Relaxed structures from a DFT study of Sn on Ga's site next to interstitial F in InGaZnO4 (P2/m)

They can include metastable forms and reference structures, such as a clean host or a free molecule. Learned potentials proposed many of the starting structures, and made any amorphous part.

A periodic cell (FGa23In24O96SnZn24), relaxed in HSE06:
169
Lattice="-6.6269 -7.6318 8.5523 -6.6422 7.5823 -8.6074 -3.3892 -9.5682 -8.6349" pbc="T T T"
O -9.959 -1.936 -14.961
O -13.338 -5.795 -12.821
O -6.711 -5.769 -12.811
O -8.361 -2.922 -12.816
O -10.008 -0.065 -12.803
O -10.009 -5.774 -12.713
O -11.657 -2.92 -12.704
O -8.296 2.802 -12.672
In -11.67 -4.834 -11.699
In -8.364 -4.819 -11.707
In -10.006 -1.973 -11.702
In -6.693 -1.963 -11.692
In -8.338 0.89 -11.67
O -11.694 -6.748 -10.705
O -6.728 -3.877 -10.679
O -8.367 -1.034 -10.682
O -8.375 -6.715 -10.58
O -10.013 -3.874 -10.578
Zn -11.659 -6.717 -8.718
Zn -5.044 -6.714 -8.696
Zn -6.691 -3.865 -8.698
Zn -8.344 -1.044 -8.697
Zn -9.988 1.803 -8.694
Ga -13.282 -9.566 -8.638
Ga -6.823 -9.508 -8.644
Ga -14.988 -6.752 -8.643
Ga -8.395 -6.7 -8.637
Ga -10.024 -3.87 -8.634
Ga -5.022 -1.043 -8.589
Ga -6.669 1.722 -8.602
Sn -8.27 4.744 -8.577
O -13.363 -7.698 -8.441
O -6.791 -7.657 -8.425
O -8.417 -4.832 -8.425
O -10.063 -2.001 -8.422
O -9.968 -7.648 -8.326
O -11.614 -4.79 -8.319
O -4.986 -4.778 -8.287
O -6.633 -1.938 -8.29
O -8.293 0.881 -8.29
O -6.677 3.527 -8.269
O -15.016 -6.774 -6.487
O -8.407 -6.722 -6.453
O -10.037 -3.883 -6.45
O -11.687 -1.039 -6.454
O -13.314 -9.585 -6.392
O -6.814 -9.544 -6.368
O -11.587 -6.686 -6.362
O -3.402 -3.883 -6.421
O -5.047 -1.045 -6.431
O -6.697 1.748 -6.356
O -8.345 4.702 -6.446
O -9.955 -9.536 -6.343
O -4.974 -6.678 -6.339
O -13.239 -3.836 -6.345
O -6.618 -3.826 -6.334
O -8.268 -0.989 -6.323
O -9.901 1.888 -6.336
O -4.919 4.773 -6.331
Ga -14.935 -10.52 -6.223
Ga -11.628 -4.812 -6.157
Zn -11.65 -10.542 -6.071
Ga -8.362 -10.512 -6.12
Zn -5.077 -10.44 -6.075
Zn -13.3 -7.664 -6.075
Ga -9.987 -7.661 -6.14
Ga -3.353 -7.64 -6.139
Zn -8.337 -4.797 -6.063
Ga -5.009 -4.799 -6.146
Ga -6.653 -1.948 -6.127
Ga -8.308 0.884 -6.102
Zn -6.598 3.704 -6.053
Zn -6.707 -7.624 -6.044
Zn -9.987 -1.956 -6.048
Zn -3.333 -1.941 -6.049
Zn -4.972 0.887 -6.031
O -8.367 -10.541 -4.182
O -9.991 -7.678 -4.199
O -11.637 -4.842 -4.222
O -5.024 -4.807 -4.198
O -13.292 -1.965 -4.188
O -6.657 -1.945 -4.187
O -8.326 0.904 -4.168
O -9.988 -13.364 -4.115
O -11.626 -10.536 -4.088
O -13.282 -7.663 -4.092
O -6.658 -7.635 -4.059
O -8.291 -4.8 -4.076
O -9.952 -1.924 -4.072
O -3.315 -1.902 -4.069
O -11.58 0.913 -4.081
O -4.957 0.939 -4.052
In -11.673 -12.442 -3.11
In -8.35 -12.429 -3.078
In -10 -9.582 -3.074
In -6.685 -9.566 -3.094
In -11.638 -6.732 -3.088
In -8.328 -6.716 -3.066
In -5.013 -6.707 -3.061
In -13.27 -3.883 -3.118
In -9.953 -3.869 -3.105
In -3.371 -3.853 -3.128
In -6.659 -3.845 -3.064
In -8.309 -0.994 -3.065
In -4.992 -0.979 -3.069
In -9.956 1.862 -3.057
In -6.642 1.875 -3.079
In -3.326 1.903 -3.057
In -11.63 -1.004 -3.04
O -11.705 -14.35 -2.127
O -6.697 -11.482 -2.09
O -8.351 -8.636 -2.077
O -9.996 -5.789 -2.08
O -3.37 -5.756 -2.07
O -11.578 -2.984 -2.123
O -5.013 -2.896 -2.072
O -6.662 -0.037 -2.071
O -8.341 -14.324 -1.98
O -10.003 -11.496 -1.964
O -11.653 -8.646 -1.976
O -5.014 -8.614 -1.96
O -13.3 -5.789 -1.983
O -1.778 -2.928 -1.996
O -6.658 -5.745 -1.942
O -8.293 -2.891 -1.949
O -9.95 -0.035 -1.941
O -3.335 -0.006 -1.941
F -13.26 -1.942 -0.728
Zn -6.676 -11.462 -0.108
Zn -8.321 -8.618 -0.097
Zn -9.976 -5.764 -0.099
Zn -11.572 -2.884 -0.095
Zn -5.022 -2.861 -0.091
Zn -13.231 -0.008 -0.1
Zn -6.643 -0.005 -0.086
Ga -10.004 -11.501 -0.031
Ga -5.028 -8.616 -0.018
Ga -6.666 -5.754 -0.004
Ga -8.308 -2.89 -0.009
O -8.385 -12.455 0.174
O -10.031 -9.623 0.172
O -11.671 -6.804 0.166
O -5.062 -6.739 0.19
O -6.704 -3.872 0.201
O -8.323 -1.009 0.199
O -9.956 -15.232 0.259
O -6.62 -9.535 0.292
O -8.263 -6.682 0.297
O -9.892 -3.829 0.29
O -3.339 -3.832 0.321
O -4.962 -0.934 0.318
O -1.881 -0.849 0.338
O -11.434 -0.884 0.382
O -6.682 -5.762 2.149
O -8.333 -2.904 2.149
O -9.907 -5.717 2.228
O -8.243 -8.573 2.254
O -4.909 -2.823 2.278
Ga -8.29 -6.684 2.432
Ga -9.935 -3.831 2.435
Zn -8.311 -12.422 2.505
Ga -6.636 -9.542 2.46
Zn -6.63 -3.822 2.533
Ga -3.324 -3.821 2.509
Zn -4.98 -6.69 2.551
O -8.314 -6.674 4.366
In -8.299 -8.568 5.48
In -6.628 -5.701 5.485
O -6.677 -7.547 6.476
